DFT results

[TASK] Ga_Hf defect near the interface between amorphous HfO2 and the amorphous InGa3Zn2O8 beneath it, 6.1 Å into the amorphous HfO2 from interface 1, at a site bonded to 7 O (remark: one site in one model; a metastable level in HSE06; includes a wider rearrangement of the stack; involves a charge at which the stack's own anions bond to each other; the same calculation in HSE06 missed its lab check): (+1/0) charge transition level above the a-InGa3Zn2O8 VBM = 1.09 eV
[r²SCAN] N on O's site near the interface of amorphous Al2O3 on amorphous InGa3Zn2O8, 0.2 Å into the amorphous InGa3Zn2O8 from interface 1 (remark: one site in one model; the glass itself may hold the carrier; the same calculation in HSE06 missed its lab check): (0/-1) charge transition level above the a-InGa3Zn2O8 VBM = 1.59 eV